First-principles data

With r²SCAN, we obtain for La3Ni2B2N3 [I4/mmm, #139] (r2SCAN structure) a Sharvin conductance per unit area through the (001) plane of 0.292 ×10¹⁵ S/m², a Sharvin conductance per unit area through the (100) plane of 0.601 ×10¹⁵ S/m², a Sharvin conductance per unit area through the (110) plane of 0.586 ×10¹⁵ S/m², a Sharvin conductance per unit area through the (101) plane of 0.592 ×10¹⁵ S/m² and a Sharvin conductance per unit area through the (111) plane of 0.582 ×10¹⁵ S/m². With LAK, we obtain for Ni3Sb [Pmmn] (with the a axis shorter than b) (remark: not checked against measurements) a Sharvin conductance per unit area through the (001) plane of 0.863 ×10¹⁵ S/m², a Sharvin conductance per unit area through the (100) plane of 0.979 ×10¹⁵ S/m², a Sharvin conductance per unit area through the (010) plane of 0.751 ×10¹⁵ S/m², a Sharvin conductance per unit area through the (110) plane of 0.926 ×10¹⁵ S/m², a Sharvin conductance per unit area through the (101) plane of 0.963 ×10¹⁵ S/m² and a Sharvin conductance per unit area through the (011) plane of 0.804 ×10¹⁵ S/m². With LAK, we obtain for BaAg2Ge2 [I4/mmm] (r2SCAN structure) a Sharvin conductance per unit area through the (001) plane of 0.558 ×10¹⁵ S/m², a Sharvin conductance per unit area through the (100) plane of 0.439 ×10¹⁵ S/m², a Sharvin conductance per unit area through the (110) plane of 0.432 ×10¹⁵ S/m², a Sharvin conductance per unit area through the (101) plane of 0.462 ×10¹⁵ S/m² and a Sharvin conductance per unit area through the (111) plane of 0.447 ×10¹⁵ S/m². With r2SCAN+SOC, we obtain for rock-salt AgF [Fm-3m] (r2SCAN structure) (remark: its Fermi surface is small, so slight doping could change this greatly; it has a gap, or nearly one, in some functional, so may be no metal; the lattice has imaginary phonons at 295 K in one or more functionals) a Sharvin conductance per unit area through the (001) plane of 0.0180 ×10¹⁵ S/m², a Sharvin conductance per unit area through the (110) plane of 0.0193 ×10¹⁵ S/m² and a Sharvin conductance per unit area through the (111) plane of 0.0194 ×10¹⁵ S/m². Calculations on Sr2Bi3 [Pnna, #52] (r2SCAN structure, axes c < b < a) with r2SCAN+SOC (remark: without dispersion, so weakly bound layers or chains may lie too far apart) yield a Sharvin conductance per unit area through the (111) plane of 0.169 ×10¹⁵ S/m². With HSE06, we obtain for Sc9Ni5Ge8 [Immm, #71] (r2SCAN structure, axes a < b < c) a Sharvin conductance per unit area through the (111) plane of 0.390 ×10¹⁵ S/m². Calculations on Pt2CuAl [P4/mmm, #123] (r2SCAN structure) with r2SCAN+SOC yield a Sharvin conductance per unit area through the (001) plane of 0.413 ×10¹⁵ S/m², a Sharvin conductance per unit area through the (100) plane of 0.328 ×10¹⁵ S/m², a Sharvin conductance per unit area through the (110) plane of 0.315 ×10¹⁵ S/m², a Sharvin conductance per unit area through the (101) plane of 0.394 ×10¹⁵ S/m² and a Sharvin conductance per unit area through the (111) plane of 0.366 ×10¹⁵ S/m². Calculations on IrIn2 [Fddd] (r2SCAN structure, axes a < b < c) with LAK yield a Sharvin conductance per unit area through the (001) plane of 0.473 ×10¹⁵ S/m², a Sharvin conductance per unit area through the (100) plane of 0.591 ×10¹⁵ S/m², a Sharvin conductance per unit area through the (010) plane of 0.478 ×10¹⁵ S/m², a Sharvin conductance per unit area through the (110) plane of 0.555 ×10¹⁵ S/m², a Sharvin conductance per unit area through the (101) plane of 0.582 ×10¹⁵ S/m² and a Sharvin conductance per unit area through the (011) plane of 0.482 ×10¹⁵ S/m².